[one-shot HSE06 on r2SCAN+rVV10 orbitals and geometries] vacuum-separated ZrO2 (010) slab containing 6 cation planes and constructed from the non-centrosymmetric orthorhombic structure (space group Pca2_1), spontaneous polarization along c, 2×1 cell, bare surfaces, co-doped with 1 La (on Zr) and 1 H (interstitial) per 54 Å², dopants in the outermost cation plane (remark: not checked against measurements; the k-mesh can miss a band edge): ionization energy of the surface near the dopants = 7.08 eV, ionisation energy of the far face = 8.77 eV, E_vac − E_CBM at the surface near the dopants = 1.88 eV, electron affinity of the far surface = 3.56 eV, calculated bandgap energy (counting any surface states) = 5.21 eV
[HSE06 ΔSCF on r2SCAN geometries] zinc-blende indium(III) phosphide, pair made of the hydrogen interstitial and a boron-for-indium substitution, charge -1, atom: P with 1 B at 2.05 Å and 3 In at 2.57 to 2.60 Å, 2.0 Å from the defect (remark: such values missed their lab check, which had only other elements; one k-point can split like atoms by about 0.3 eV): P 2p binding energy shift with respect to the pristine bulk = -0.02 eV
[DFT (r2SCAN)] Ru (P63/mmc), F-S pair (F off-centre on a vacant Ru site and S on Ru's site), 96-site supercell, 2.53 Å apart, on lattice sites 2.71 Å apart, sharing no host neighbours, F beside 3 Ru (remark: this method missed its lab check on indium's pairs in Cu and Ag; may include binding to the vacancy beside F; the interaction reaches far, so further shells and periodic images may matter): binding energy of the complex (positive if association is favoured) = 1.304 eV
[hybrid DFT (HSE06)] monoclinic hafnia (P21/c), pair made of the oxygen vacancy and a magnesium-for-hafnium substitution, O site in a shell of 3 Hf, mean radius 2.08 Å, charge states +2 and +1 with net moments of 0 μB and 1 μB respectively (remark: one charge is never the lowest (negative U); the carrier changes its orbital on the way; one vibration describes it poorly; from an extrapolated curve; such barriers missed their lab check, and real ones can be far lower): classical electron capture barrier at charge +2 from the configuration coordinate diagram = 0.01 eV, Marcus-theory energy barrier to electron capture, initial charge +2 = 0.08 eV
[LC-ωPBE-D3(BJ)/SMD//B3LYP-D4] the aqueous cleavage of the Si-O bond of Si(OH)F2-OSi(OH)3 (a cluster model of SiO2) by F⁻ with NH4⁺, 3 further explicit waters, etchant at 1 mol/L, its parts already together, associative path (remark: this method missed its lab check; in ωB97M-V/SMD it lies below a neighboring minimum, so is no barrier from that side): G_rel of the 4th TS (Si–O bond-breaking step, 25 °C, separated reactants as reference) = 34.0 kJ/mol
[r2SCAN+rVV10//rev-vdW-DF2] cyclo[C(CH)CCCHCH] adsorbed on Al-terminated Ni2Al3(10-11) (remark: the same calculation in rev-vdW-DF2 missed its lab check): formation energy with CH4(g) and H2(g) as reference states = 7.61 eV
[PBEsol (partly with r2SCAN force constants) + T-matrix and Boltzmann transport] ZnTe (F-43m), F on Te's site, charge +1, F relaxed off the site, no free-carrier scattering, 1e20 defects/cm³ (remark: the same calculation in r2SCAN missed its lab check on dopants that give free carriers): mode-averaged phonon scattering rate at 0.5 THz due solely to defect-induced mass disorder = 0.066 ns⁻¹, mode-averaged phonon scattering rate at 1 THz due solely to defect-induced mass disorder = 1.2 ns⁻¹, mode-averaged phonon scattering rate at 1.5 THz due solely to defect-induced mass disorder = 9.1 ns⁻¹, mode-averaged phonon scattering rate at 2 THz due solely to defect-induced mass disorder = 29 ns⁻¹
[binary-encounter-Bethe (BEB) theory on G0W0 levels//ωB97X-D3(BJ)] gaseous CuI, name: copper monoiodide (remark: not checked against measurements): total electron-impact ionization cross section at the peak = 8.81 Å², electron energy at the peak of the ionisation cross section = 76 eV
[DFT (r2SCAN)] alpha-aluminum oxide (R-3c), pair made of a lanthanum-for-aluminum substitution and a gallium-for-aluminum substitution, charge state -2: Bader charge of one O atom 3.0 Å from the defect center = -1.65 e, Bader charge of one O atom 3.1 Å from the defect center = -1.63 e, Bader charge of one O atom 3.3 Å from the defect center = -1.68 e, 2-atom average of the O net atomic charge (Bader) at 3.5 Å from the defect center = -1.61 e, Bader charge of one O atom 3.7 Å from the defect center = -1.64 e, Bader charge of one O atom 3.9 Å from the defect center = -1.67 e
[CCSD(T)//ωB97X-D3(BJ)] the gas-phase dissociation PdCpF → PdF + Cp (remark: not checked against measurements; a ground state's spin is unsure): bond strength (BDE, 0 K) = 2.45 eV
[RPBE on r2SCAN geometries] tantalum hemicarbide (P-3m1), osmium-for-carbon substitution, element-rich limits at μ_i = μ_i(pure element) or where a vacancy formation energy reaches zero, other compounds neglected (remark: not checked against measurements): solution energy of Os under Ta-rich conditions, relative to bulk Os = 5.35 eV, solution energy of Os under C-rich conditions, relative to bulk Os = 7.33 eV
[PBEsol on r2SCAN geometries] amorphous Cu50Zr50 with one added V atom, initial guess: largest voids, structure relaxed, mean across sites (remark: not checked against measurements; a learned potential made the glass): solution energy relative to bulk V = 0.91 eV, saddle-point solution energy of the lowest-barrier hop vs. bulk V = 1.56 eV
[ωB97X-D3(BJ)] reactant adduct in the vapor-phase protolysis step Sn(CH3O)(CH3)3 + CH3OH → Sn(CH3O)2(CH3)2 + CH4, spin multiplicity 1: entropy relative to the separated reactants at 298 K and 1 bar = -146.2 J/(mol K), Hirshfeld fragment charge (first reactant) = 0.05 e
[DFT (LDA)] a bilayer of BiTeBr (Te-Bi-Br from the bottom) sliding from AbC AcB to AbC BaC stacking, sites lettered from the bottom, anions in capitals (remark: not checked against measurements): peak interlayer shear stress out of AbC BaC stacking = 361 MPa
[DFT (r2SCAN)] ordered Hf0.5Zr0.5O2 (Pc), pair made of a tungsten-for-hafnium substitution and a nitrogen-for-oxygen substitution, ordered alloy, ground-state structure in each charge state (remark: not checked against measurements): lowest eigenvalue of the elastic dipole tensor in charge state +1, with the Fermi level at the VBM (positive for lattice expansion) = -6.8 eV, middle principal elastic dipole moment at charge +1, Fermi level at VBM (sign convention: positive expands the crystal) = -4.8 eV, largest elastic dipole eigenvalue at charge +1, Fermi energy at the valence-band maximum (positive if the lattice expands) = 1.3 eV
[DFT (r2SCAN)] a-In-Zn-O (cation ratio In:Zn = 5:1), In atom (bonded to 6 O; 3.94 Å from the defect) at interstitial H (charge +1; as a hydroxyl; nearest metals In at 2.6 Å, In at 2.7 Å, In at 2.7 Å, In at 2.8 Å and In at 2.8 Å) (remark: such values missed their lab check, which had only other elements; a learned potential made the glass): C_Q(¹¹⁵In) = -240 MHz, electric field gradient asymmetry parameter = 0.63
[r2SCAN+rVV10//rev-vdW-DF2] SiH3SiH2SiH2(ads) on (Ni,Si)-terminated NiSi(111) with PF3(ads) already present at 2.6 nm⁻², A = 1.16 nm² (remark: the same calculation in rev-vdW-DF2 missed its lab check on clean surfaces): formation energy with SiH4(g) and H2(g) as reference states = -0.92 eV, change in E_ads with respect to the pristine surface (positive = less strongly bound) = 0.25 eV
[LAK on r2SCAN geometries] amorphous In-Ga oxide (In:Ga = 1:5), O atom (bonded to 3 Ga; 2.86 Å from the defect) at an O vacancy (charge 0; the missing O was bonded to 1 In and 2 Ga; nearest metals Ga at 1.5 Å, Ga at 1.7 Å, In at 2.2 Å, Ga at 3.5 Å and Ga at 3.6 Å) (remark: such values missed their lab check; a learned potential made the glass): ¹⁷O quadrupole coupling C_Q (eQV_zz/h) = 6.44 MHz
[transition-state theory on r2SCAN+rVV10] hydrogenated amorphous silicon (a-Si:H) containing 10% hydrogen (H12Si108 supercell), reaction Si-H + HBr → Si-Br + H2 of one molecule with one Si-H bond, attack on Si at one representative 1.5 Å bond, its nearest-neighbour distances being 1.50 Å to H and 2.38, 2.39 and 2.41 Å to Si, with the outgoing H attached to 1 Si (remark: not checked against measurements; a learned potential made the glass; no tunnelling or back reaction): decadic logarithm of the kinetic prefactor in s⁻¹ with the zero-point vibrational term at 25 °C = 13.0, log₁₀ k (k in s⁻¹, from the reactant complex, 400 °C) = 12.0, decadic logarithm of the kinetic prefactor in s⁻¹ with the zero-point vibrational term at 400 °C = 13.2, log₁₀ k (k in s⁻¹, from the reactant complex, 900 °C) = 12.6, decadic logarithm of the kinetic prefactor in s⁻¹ with the zero-point vibrational term at 900 °C = 13.3
[r2SCAN+rVV10] TaN(100) (cubic, clean, distorted), C atom (bonded to 3 H and C; one of 4 alike) of intact adsorbed Hf(NEtMe)4, coverage 0.65 × 10¹⁴ cm⁻² (remark: the thin slab distorts; the surface is metastable, as it has a lower form): r(C-H) = 1.09 angstrom, C–C bond length = 1.53 angstrom, height relative to the topmost heavy atom of the surface before adsorption = 5.6 angstrom
[HSE06 on r2SCAN geometries] a-Ga-Zn-O (cation ratio Ga:Zn = 5:1), Ga atom (neighbours O at 1.87, 1.88, 1.90 and 1.92 Å; nearest metal Ga at 2.94 Å; 2.16 Å from the defect) at an O vacancy (charge +2; the missing O was bonded to 3 Ga; nearest metals Ga at 1.9 Å, Ga at 2.2 Å, Ga at 2.3 Å, Ga at 3.0 Å and Ga at 3.5 Å) (remark: such values missed their lab check; a learned potential made the glass): nuclear quadrupole coupling constant C_Q of ⁷¹Ga = 31.9 MHz, electric field gradient asymmetry parameter = 0.12
[r2SCAN with HSE06 band edges] ordered Ga0.875Al0.125As (F-43m), niobium-for-aluminum substitution, chemically ordered alloy (remark: a charge may not be stable): maximum stable charge state = 2 e
[PBEsol on HSE06 geometries] monoclinic HfO2(001) on amorphous SiO2, O vacancy with added 2 H (charge +4; 0.1 Å into the amorphous SiO2 from the interface; nearest its centre are O at 1.6 Å, H at 1.9 Å and O at 2.1 Å) in a stack (remark: atoms' shifts narrowly missed their lab check; one small model of the interface; the passivant doesn't stay bonded at the defect): defect-induced initial-state O 1s binding-energy shift for one atom 3.5 Å from the defect center (lower-valued of 2 site types at that distance) = 0.56 eV, defect-induced O 1s core-level binding energy shift (initial-state approximation, single atom at 3.5 Å from the defect centre, higher-valued of 2 groups there) = 2.34 eV, O 1s ΔBE due to the defect (initial state, single atom, r = 3.6 Å from the defect centre) = 0.90 eV, O 1s ΔBE due to the defect (initial state, single atom, r = 3.9 Å from the defect centre) = 0.99 eV, defect-induced initial-state O 1s binding-energy shift for one atom 4.0 Å from the defect center (lower-valued of 2 site types at that distance) = 1.00 eV, defect-induced O 1s core-level binding energy shift (initial-state approximation, single atom at 4.0 Å from the defect centre, higher-valued of 2 groups there) = 1.29 eV
[CCSD(T)//ωB97X-D3(BJ)] gas-phase dissociative electron attachment e⁻ + BMe2(OPh) → BMe2⁻ + OPh (remark: not checked against measurements): 0 K thermochemical limit for the reaction = 4.98 eV